{"formula": "SnSe, doped with 10^19 cm⁻³ Na, grown at 600 °C with anion share 1", "xc": "HSE (33% exact exchange) defect energies in mass action", "log10 hole carrier concentration (cm-3)": 19.53, "log₁₀ of the concentration of compensating charges in cm⁻³": 15.48, "log₁₀(solubility/cm⁻³)": 19.87, "solute supersaturation Δμ [eV]": -0.216}
{"formula": "GaAs doped with beryllium (10^19 cm⁻³) and tellurium (10^18.5 cm⁻³) at a growth temperature of 1000 °C and an anion share of 0.58", "xc": "VASP (PBEsol with hybrid band edges)", "log10 hole carrier concentration (cm-3)": 18.83, "log₁₀(solubility/cm⁻³)": 20.53, "solute supersaturation Δμ [eV]": -0.569}
{"formula": "niobium-doped WS2 with a dopant concentration of 10^20.6 cm⁻³, annealed at 425 °C after growth at 1100 °C, an anion share of 0.75 and a hydrogen partial pressure of 10^−3.5 bar", "xc": "HSE06 defect energies with mass action", "remark": "hydrogen from H2 or its compound with the anion, whichever gives it the lower chemical potential", "log10 hole carrier concentration (cm-3)": 20.60, "solute supersaturation Δμ [eV]": -0.0189}
{"formula": "lithium-doped SnS with a dopant concentration of 10^20.2 cm⁻³, annealed at 275 °C after growth at 600 °C, an anion share of 1 and a hydrogen partial pressure of 10^−2.5 bar", "xc": "VASP (PBEsol with hybrid band edges)", "remark": "hydrogen from H2 or its compound with the anion, whichever gives it the lower chemical potential", "log10 hole carrier concentration (cm-3)": 20.20, "EA − EV [eV]": 0.00139, "log₁₀(solubility/cm⁻³)": 20.22, "solute supersaturation Δμ [eV]": -0.00812}
{"formula": "Al-doped 4H-SiC (10^20 cm⁻³) grown at 2200 °C with an anion share of 1", "xc": "HSE06 defect energies in mass action", "log10 hole carrier concentration (cm-3)": 18.92, "log₁₀(solubility/cm⁻³)": 20.30, "solute supersaturation Δμ [eV]": -0.280}
{"formula": "CuI, doped with 10^16 cm⁻³ Li, grown at 150 °C with anion share 0.8", "xc": "VASP (PBEsol with hybrid band edges)", "log10 hole carrier concentration (cm-3)": 18.49, "EA − EV [eV]": 0.150, "log₁₀ of the concentration of compensating charges in cm⁻³": 15.51}
{"formula": "GaSb:Zn (N_Zn = 10^20.25 cm⁻³, T_growth = 700 °C, anion share = 1)", "xc": "VASP (PBEsol with hybrid band edges)", "log10 hole carrier concentration (cm-3)": 20.25, "EA − EV [eV]": 0.0107, "solute supersaturation Δμ [eV]": -0.171}
{"formula": "Be-doped Si with a doping level of 10^19 cm⁻³ and a growth temperature of 1100 °C", "xc": "VASP (PBEsol with hybrid band edges)", "log10 hole carrier concentration (cm-3)": 17.94, "log₁₀(solubility/cm⁻³)": 17.11, "solute supersaturation Δμ [eV]": 0.307}
{"formula": "ZnTe, doped with 10^18.35 cm⁻³ As, grown at 950 °C with anion share 0.42", "xc": "VASP (PBEsol)", "log10 hole carrier concentration (cm-3)": 18.76, "log₁₀ of the concentration of compensating charges in cm⁻³": 13.51, "log₁₀(solubility/cm⁻³)": 20.27, "solute supersaturation Δμ [eV]": -0.835}
{"formula": "MoS2 incorporating 10% WS2 and 10^20.59 tantalum atoms per cm³, grown at 1100 °C with anion share 0.7 under a hydrogen pressure of 10^−2 bar and subsequently heat-treated at 500 °C", "xc": "HSE06 defect energies with mass action", "remark": "hydrogen from H2 or its compound with the anion, whichever gives it the lower chemical potential", "log10 hole carrier concentration (cm-3)": 20.59, "log₁₀(solubility/cm⁻³)": 20.78, "solute supersaturation Δμ [eV]": -0.139}
{"formula": "SiGe alloy (Ge content: 45%, B concentration: 10^19.87/cm³, growth: 900 °C in 10^0 bar hydrogen, post-growth anneal: 625 °C)", "xc": "Our DFT code (r²SCAN)", "log10 hole carrier concentration (cm-3)": 19.87, "solute supersaturation Δμ [eV]": 0.183}
{"formula": "Ga-doped Ge with a doping level of 10^19.45 cm⁻³ and a growth temperature of 700 °C", "xc": "VASP (PBEsol with hybrid band edges)", "log10 hole carrier concentration (cm-3)": 19.45, "EA − EV [eV]": 0.00817, "log₁₀(solubility/cm⁻³)": 20.49, "solute supersaturation Δμ [eV]": -0.546}
{"formula": "GaSb:Be (N_Be = 10^18.5 cm⁻³, T_growth = 600 °C, anion share = 0.5)", "xc": "Our DFT code (r²SCAN)", "log10 hole carrier concentration (cm-3)": 18.68, "EA − EV [eV]": 0.00997, "log₁₀(solubility/cm⁻³)": 20.30, "solute supersaturation Δμ [eV]": -0.610}
{"formula": "tantalum-doped WSe2 with a dopant concentration of 10^17.1 cm⁻³, annealed at 425 °C after growth at 600 °C, an anion share of 0.3 and a hydrogen partial pressure of 10^−3.5 bar", "xc": "Our DFT code (r²SCAN)", "log10 hole carrier concentration (cm-3)": 16.99, "solute supersaturation Δμ [eV]": -1.11}
{"formula": "4H-SiC, doped with 10^17.2 cm⁻³ Al, grown at 1300 °C with anion share 1 and 10^−1 bar of hydrogen, annealed at 1200 °C", "xc": "HSE06 defect energies in mass action", "remark": "hydrogen from H2 or its compound with the anion, whichever gives it the lower chemical potential", "log10 hole carrier concentration (cm-3)": 16.52, "log₁₀(solubility/cm⁻³)": 18.82, "solute supersaturation Δμ [eV]": -0.989}
{"formula": "beryllium-doped BP with a dopant concentration of 10^18.78 cm⁻³, annealed at 700 °C after growth at 900 °C, an anion share of 0.5 and a hydrogen partial pressure of 10^−1 bar", "xc": "Our DFT code (r²SCAN)", "log10 hole carrier concentration (cm-3)": 18.56, "log₁₀(solubility/cm⁻³)": 18.62, "solute supersaturation Δμ [eV]": 0.0714}
{"formula": "GaAs with 10% GaP, doped with 10^18.3 cm⁻³ Zn, grown at 800 °C with anion share 0.9", "xc": "VASP (PBEsol with hybrid band edges)", "log10 hole carrier concentration (cm-3)": 18.19, "log₁₀(solubility/cm⁻³)": 20.04, "solute supersaturation Δμ [eV]": -0.705}
{"formula": "gallium-doped silicon with a dopant concentration of 10^19.15 cm⁻³, grown at 960 °C under a hydrogen partial pressure of 10^−3.5 bar and subsequently annealed at 400 °C", "xc": "Our DFT code (r²SCAN)", "log10 hole carrier concentration (cm-3)": 19.15, "log₁₀(solubility/cm⁻³)": 20.19, "solute supersaturation Δμ [eV]": -0.405}
{"formula": "Ga-doped 4H-SiC (10^20.6 cm⁻³) grown at 2200 °C with an anion share of 0.8", "xc": "VASP (PBEsol with hybrid band edges)", "log10 hole carrier concentration (cm-3)": 16.27, "solute supersaturation Δμ [eV]": 0.968}
{"formula": "CuI, doped with 10^15.1 cm⁻³ S, grown at 200 °C with anion share 0.86", "xc": "HSE (33% exact exchange) defect energies in mass action", "log10 hole carrier concentration (cm-3)": 20.27, "log₁₀(solubility/cm⁻³)": 14.67, "solute supersaturation Δμ [eV]": 0.0408}
{"formula": "Nb-doped (10^20.6 cm⁻³) MoSe2 alloyed with 40% WSe2 and grown at 1100 °C with an anion share of 0.65", "xc": "VASP (PBEsol with hybrid band edges)", "log10 hole carrier concentration (cm-3)": 20.60, "EA − EV [eV]": 0.144, "solute supersaturation Δμ [eV]": -0.133}
{"formula": "silicon containing 10^20 boron atoms per cm³ as grown in a 10^−4 bar hydrogen ambient at 1200 °C", "xc": "VASP (PBEsol with hybrid band edges)", "log10 hole carrier concentration (cm-3)": 20.00, "EA − EV [eV]": 0.0274, "solute supersaturation Δμ [eV]": 0.0277}
{"formula": "GaSe:Cd (N_Cd = 10^16.3 cm⁻³, T_growth = 575 °C, anion share = 0.7)", "xc": "Our DFT code (r²SCAN)", "log10 hole carrier concentration (cm-3)": 16.19, "EA − EV [eV]": 0.124, "solute supersaturation Δμ [eV]": -0.268}
{"formula": "InAs with 47% GaAs, doped with 10^16.1 cm⁻³ Mg, grown at 500 °C with anion share 0.2 and 10^−1 bar of hydrogen, annealed at 400 °C", "xc": "VASP (PBEsol with hybrid band edges)", "log10 hole carrier concentration (cm-3)": 16.10, "EA − EV [eV]": 0.0173, "log₁₀ of the concentration of compensating charges in cm⁻³": 12.96, "log₁₀(solubility/cm⁻³)": 17.79, "solute supersaturation Δμ [eV]": -0.370}